Simulation summary

We ran PBEsol on the point defect Ag_Mg in wurtzite magnesium selenide in P63mc (1 of 24 replaced) and found that its net spin magnetic moment per cell is 1 μB and its largest on-site spin moment is 0.237 μB.
We ran PBEsol on Ag substituting for Pd in FeCoPd2P2 in P-4m2 (1 in 8) and found that its average DOS within approximately ±0.4 eV of the Fermi level is 0.558 states/eV per atom.
When the point defect Cu_Te (site 4 of 5) in In7 Te10 in R32 (1 of 20 replaced) is calculated with PBEsol, the substitution energy is 2.36 eV.
When the (100) facet of Ge1 La1 P1 Pd1 in P4/nmm (6.2-Å-thick slab) is calculated with r²SCAN, the mean distance to the closest neighbouring atom is 2.462 angstrom, the extent of the slab's atomic coordinates along the surface normal is 4.563 angstrom and the shortest interatomic distance is 2.273 angstrom.
Experiment gives As2Se3 (amorphous) an optical gap of 1.8 eV (bulk glass). We ran HSE06 on As2Se3 in C2/m and found that its calculated maximum gap around the Fermi energy is 1.138 eV and its calculated highest occupied to lowest unoccupied eigenvalue gap is 1.138 eV.
We ran SevenNet-0 (machine-learned potential) on Sc2CoP in Amm2 and found that its V/N is 16.7 Å³/atom.
We ran rMS-RPBEl on Y2Co2Zn in P4/mbm and found that its average DOS within approximately ±0.4 eV of the Fermi level is 0.883 states/eV per atom.
We ran r²SCAN on the point defect Pt_Pd in Pd2 Sc1 Zn3 in P6/mmm (25% Pt substitution) and found that its average DOS within approximately ±0.4 eV of the Fermi level is 0.507 states/eV per atom.
When the point defect Pb_Al in Al2 Be1 N4 Si1 in I-42m (1 of 16 replaced) is calculated with DD-r2SCANH, the calculated maximum gap around the Fermi energy is 3.075 eV, the calculated highest occupied to lowest unoccupied eigenvalue gap is 2.109 eV, the net spin magnetic moment per cell is 1 μB and the largest on-site spin moment is 0.174 μB.
We ran r²SCAN on the point defect Nb_V in Ba2 S4 V1 in I4/mmm (1 of 5 replaced) and found that its substitution energy is -1.45 eV.
When Cu2 Fe1 S4 Si1 in Pmn21 is calculated with PBEsol+DMFT, the maximum dynamically screened moment of a d shell in the paramagnetic state is 3.783 μB and the maximum instantaneous local moment of a d shell is 3.822 μB.
When the (100) facet of Ge2 Mn2 Tm1 in I4/mmm (3.9-Å-thick slab) is calculated with MACE-MPA-0 (machine-learned potential), the surface energy is 1.57 J/m2.
We ran HSE06 on Ba2 Cu3 O6 Tm1 in P4/mmm (remark: doubtful) and found that its calculated band gap is 0.56 eV.
We ran MACE-MPA-0 (machine-learned potential) on Al2 Cu5 Si1 in I4/mmm and found that its V/N is 12.6 Å³/atom.
When Ti1 W6 in R-3 is calculated with r²SCAN, the E_f is -0.05 eV per atom.
When the (010) surface of Mn2Co3Al in Cmmm (11.9 Å film) is calculated with HSE06 (remark: doubtful), the work function φ is 4.19 eV.
We ran mBEEF on C1 Mo8 P3 in P422 and found that its average DOS within approximately ±0.4 eV of the Fermi level is 0.677 states/eV per atom.
We ran LDA on a free-standing 2D crystal of Pd1 Se4 Sn1 in C2/m (thickness of 4 layers) and found that its electron affinity χ is 5.25 eV.
We ran r²SCAN on the point defect Sn_Ge in Ge1 Hf2 Sb1 in P63/mmc (1 of 8 replaced) and found that its length of lattice vector a is 3.958 angstrom, its cell parameter along the c axis is 13.16 angstrom, its mean dopant–neighbour distance over the 6 closest atoms is 2.822 angstrom and its volume change per atom is 1.404 %.
When Ru1 Ta5 W4 in P4/mmm is calculated with HSE06 (remark: doubtful: it includes the strain energy of another functional's geometry), the E_f is -0.23 eV per atom.
When bismuth niobate (BiNbO4) in C2/c is calculated with MS1, the harmonic average of the effective mass of holes over crystal directions is 0.716 m0.
When the (11-20) facet of ordered Zr0.5Ti0.5NiGe in R3m (8.1-Å-thick slab) is calculated with r2SCAN+rVV10 (remark: doubtful: the gap is so narrow that the bands may be crossed or inverted), the calculated lowest direct bandgap is 0.210 eV.
When the (110) facet of Co2 Fe1 Ni2 Pt5 in P2/m (9.2-Å-thick slab) is calculated with HSE06, the net magnetic moment μ is 1.21 μB/atom.
We ran SG4 on a film, in (110) orientation, of Al1 Ir1 Ru1 Ti1 (≈11 Å thick, Al → In substitution at the outermost Al sites) and found that its average DOS within approximately ±0.2 eV of the Fermi level is 0.545 states/eV per atom.
When the point defect Zr_Hf (site 3 of 4) in C2 Cr3 Hf4 N5 in R3m (25% Zr substitution) is calculated with PBEsol, the length of lattice vector a is 3.141 angstrom, the cell parameter along the c axis is 50.84 angstrom, the mean dopant–neighbour distance over the 6 closest atoms is 2.260 angstrom and the volume change per atom is 0.558 %.
When ordered Mg0.8Zn0.2S0.2Te0.2Se0.6 in P1 is calculated with LDA, the calculated band gap is 2.21 eV.
When a sheet of Ta2BSe2 is calculated with optB88-vdW, the work function φ is 5.26 eV.
When a free-standing 2D crystal of Mo1 Se1 Te1 in P63mc (thickness of 2 layers) is calculated with sX-LDA (remark: doubtful), the VBM depth below vacuum is 6.01 eV.
When the point defect W_Nb (next to 1 In, 12 Mn and 3 Nb) in In1 Mn8 Nb3 in P3m1 (1 of 9 replaced) is calculated with r²SCAN (remark: doubtful: it includes the strain energy of another functional's geometry), the substitution energy is 0.61 eV.
We ran mTASK on O4 Se1 Te1 in Pmc21 and found that its median energy of optical transitions is 8.260 eV.
When In3LaY2Ga3 in Amm2 is calculated with r²SCAN, the V/N is 23.9 Å³/atom.
We ran PBEsol on the (10-11) facet of C1 Cr2 Pd2 in R-3m (9.6-Å-thick slab) and found that its calculated band gap is 0.00 eV.